DFT results

Crystal	Space group	Functional	Result
Bi$_{2}$S$_{3}$SbSc$_{6}$	C2/m, #12	rMS-RPBEl	electronic density of states near the Fermi level (within about 0.4 eV) 0.479 states/eV per atom
Cd3FeCu2O6	C2/m	AM05	electronic density of states near the Fermi level (within about 0.4 eV) 0.255 states/eV per atom; spin polarization around the Fermi energy -46.65 %; highest spin magnetic moment among all atomic sites 2.761 Bohr magnetons
Pd10ZnHg	C2/m	GAM	electronic density of states near the Fermi level (within about 0.4 eV) 1.355 states/eV per atom
Ag$_{8}$BC$_{3}$	Pm$\bar{3}$m, #221	PBEsol	electronic density of states near the Fermi level (within about 0.4 eV) 0.504 states/eV per atom; highest zone-center phonon frequency of the computed cell 312.8 1/cm
Ni$_{2}$Pd$_{2}$W	Cm, #8	HSE06	electronic density of states near the Fermi level (within about 0.4 eV) 0.514 states/eV per atom; G$_{H}$ 84.81 GPa; E$_{Hill}$ 227.1 GPa; highest zone-center phonon frequency of the computed cell 245.7 1/cm; ΔH$_{mix}$ relative to WPd$_{4}$ (I4/m) and WNi$_{4}$ (I4/m) 49.23 meV per atom; isotropic Poisson ratio (VRH) 0.339
Cu$_{2}$GeS$_{3}$	P31m, #157	vdW-DF	electronic density of states near the Fermi level (within about 0.4 eV) 0.392 states/eV per atom
La$_{3}$OTe$_{2}$	C2/m, #12	r2SCAN+rVV10	electronic density of states near the Fermi level (within about 0.4 eV) 0.461 states/eV per atom
GaIn$_{2}$Ir$_{2}$Pd	I4mm, #107	r2SCAN	electronic density of states near the Fermi level (within about 0.4 eV) 0.247 states/eV per atom; highest zone-center phonon frequency of the computed cell 214.1 1/cm; ΔH$_{mix}$ relative to Ir$_{2}$PdGa$_{3}$ (P4/mmm) and Ir$_{2}$PdIn$_{3}$ (P4/mmm) 30.17 meV per atom
Ti3CoRh2	P4/mmm	BEEF-vdW	electronic density of states near the Fermi level (within about 0.4 eV) 1.174 states/eV per atom; highest spin magnetic moment among all atomic sites 1.010 Bohr magnetons
Nb$_{2}$Te	P4/nmm, #129	HSE06+D3(BJ)	electronic density of states near the Fermi level (within about 0.4 eV) 0.485 states/eV per atom
PdSi2	Fm-3m	MS0	electronic density of states near the Fermi level (within about 0.4 eV) 0.289 states/eV per atom
BaLaZn$_{4}$	P6/mmm, #191	r2SCAN+SOC	electronic density of states near the Fermi level (within about 0.4 eV) 0.728 states/eV per atom